Simulation summary

At the r2SCAN level, the recoil ejection of TiO2 from the surface of initially bare TiN(100), with N replaced by 2 O at 1.4 per nm² (TiO2 incl. shared ligands, outward surface-normal kick, 4 Ti-N, 4 O-Ti surface bonds, Ti 1.65 Å below the top atom, 0.71 nm² cell, 0 K) shows a mean Bader charge on the bonded Ti neighbors before the kick of 1.79 e.